Computed values

When Ag1 Au3 Cu3 [I4mm, #107] is calculated with r2SCAN meta-GGA, the density of states within about 0.2 eV of the Fermi energy is 0.275 states/eV per atom.
When Al3 Au1 Ge2 In3 [P-62m, #189] (+2.4% biaxial strain in the (10-10) plane, other dimensions held) is calculated with DFT (PBEsol), the density of states within about 0.2 eV of the Fermi energy is 0.402 states/eV per atom and the average in-plane stress (tensile positive) is 3.427 GPa.
When TaNb2 [Fd-3m] is calculated with WC, the density of states within about 0.2 eV of the Fermi energy is 0.783 states/eV per atom.
We ran HSEsol on Ca1 Co1 Ge2 Ni1 [I-4m2, #119] (-3% biaxial strain in the (001) plane) and found that its density of states within about 0.2 eV of the Fermi energy is 0.350 states/eV per atom, its near-EF spin polarization is 19.16 % and its largest atomic spin magnetic moment is 1.475 μB.
When RhGe [Pnma] (+1.5% shear strain between [010] and [001]) is calculated with DFT-LDA, the density of states within about 0.2 eV of the Fermi energy is 0.482 states/eV per atom.
When Au2 In1 Mg1 [Fm-3m, #225] is calculated with TM, the density of states within about 0.2 eV of the Fermi energy is 0.260 states/eV per atom and the Fermi velocity averaged over the Fermi surface is 13.58 10⁵ m/s.
When Fe2MnPt [Fm-3m] is calculated with MS-PBEl, the density of states within about 0.2 eV of the Fermi energy is 0.757 states/eV per atom, the Fermi velocity averaged over the Fermi surface is 3.238 10⁵ m/s, the near-EF spin polarization is -57.80 % and the largest atomic spin magnetic moment is 3.233 μB.
We ran DFT (PBEsol) on Al4 Ca2 Cu1 Pt1 [Amm2, #38] (on the lattice of Ba2PtCuAl4) and found that its density of states within about 0.2 eV of the Fermi energy is 0.462 states/eV per atom, its arithmetic mean of the Voigt and Reuss shear moduli is 21.68 GPa, its VRH Young's modulus is 48.78 GPa, its Poisson's ratio (Voigt–Reuss–Hill average) is 0.125, its polycrystalline longitudinal elastic wave velocity vl is 3.561 km/s and its vt (polycrystal) is 2.331 km/s.
When Mn4CuC2As [P-6m2] (on the lattice of Mn4AuC2As) is calculated with r2SCAN meta-GGA, the density of states within about 0.2 eV of the Fermi energy is 0.443 states/eV per atom, the near-EF spin polarization is -15.09 %, the arithmetic mean of the Voigt and Reuss shear moduli is 55.16 GPa, the VRH Young's modulus is 139.2 GPa, the single-crystal elastic constant C11 is 205.7 GPa and the single-crystal elastic constant C12 is 82.48 GPa.
We ran DFT (PBEsol) on Mo3Cr2 [P4/mmm] and found that its density of states within about 0.2 eV of the Fermi energy is 0.645 states/eV per atom.
We ran SOGGA on AlB2-type ZrB2 and found that its density of states within about 0.2 eV of the Fermi energy is 0.108 states/eV per atom.
When As1 Au1 C2 Ti4 [P-6m2, #187] is calculated with vdW-DF2, the density of states within about 0.2 eV of the Fermi energy is 0.771 states/eV per atom.
When Au3 Ta2 [I4/mmm, #139] is calculated with vdW-DF3-opt1, the density of states within about 0.2 eV of the Fermi energy is 0.602 states/eV per atom.
When Hg1 Pb2 Te4 Zn1 [P2/m, #10] (at 6 GPa) is calculated with HSE06 hybrid DFT, the density of states within about 0.2 eV of the Fermi energy is 0.166 states/eV per atom.
We ran DFT-LDA on Ir3 Pd1 Si4 Sm2 [P-4m2, #115] and found that its density of states within about 0.2 eV of the Fermi energy is 3.043 states/eV per atom, its near-EF spin polarization is 80.04 % and its largest atomic spin magnetic moment is 5.447 μB.
We ran DFT (PBEsol) on F6 Ni1 Ru1 [P312, #149] and found that its density of states within about 0.2 eV of the Fermi energy is 0.608 states/eV per atom, its near-EF spin polarization is -99.89 % and its largest atomic spin magnetic moment is 1.688 μB.
We ran vdW-DF-C09 on Ba1 Pb3 Pt1 [I4mm, #107] (remark: doubtful) and found that its density of states within about 0.2 eV of the Fermi energy is 0.367 states/eV per atom.
We ran r²SCAN+rVV10 on Au3 In2 Pd1 Sn3 [P3m1, #156] and found that its density of states within about 0.2 eV of the Fermi energy is 0.337 states/eV per atom.
When In1 Pt3 [I4/mmm, #139] is calculated with HSE12s, the density of states within about 0.2 eV of the Fermi energy is 0.562 states/eV per atom, the Fermi velocity averaged over the Fermi surface is 5.242 10⁵ m/s, the arithmetic mean of the Voigt and Reuss shear moduli is 48.56 GPa, the VRH Young's modulus is 135.4 GPa, the single-crystal elastic constant C11 is 259.8 GPa and the single-crystal elastic constant C12 is 166.7 GPa.
We ran HSE06 hybrid DFT on Al2 W1 Zr2 [P4/mbm, #127] and found that its density of states within about 0.2 eV of the Fermi energy is 0.453 states/eV per atom, its arithmetic mean of the Voigt and Reuss shear moduli is 88.75 GPa, its VRH Young's modulus is 221.5 GPa, its single-crystal elastic constant C11 is 240.4 GPa, its single-crystal elastic constant C12 is 134.9 GPa and its single-crystal elastic constant C13 is 91.94 GPa.
We ran DFT-LDA on Cu4 Pd5 [I4/mmm, #139] (-1% biaxial strain in the (100) plane) and found that its density of states within about 0.2 eV of the Fermi energy is 0.776 states/eV per atom.
We ran SCAN+rVV10 on Nb1 S2 Se4 Sn2 [P3m1, #156] (-1.2% biaxial strain in the (0001) plane) and found that its density of states within about 0.2 eV of the Fermi energy is 0.520 states/eV per atom, its strain energy is 3.280 meV per atom and its average in-plane stress (tensile positive) is -2.026 GPa.
We ran DFT (PBEsol) on As1 Cu3 S3 Se1 [Cm, #8] (-0.75% biaxial strain in the (010) plane) and found that its density of states within about 0.2 eV of the Fermi energy is 0.218 states/eV per atom, its strain energy is 0.953 meV per atom and its average in-plane stress (tensile positive) is -1.007 GPa.
When Bi-IV [Cmce] (-3% uniaxial strain along [010]) is calculated with DFT (PBEsol), the density of states within about 0.2 eV of the Fermi energy is 0.553 states/eV per atom and the uniaxial stress σ (positive in tension) is -1.672 GPa.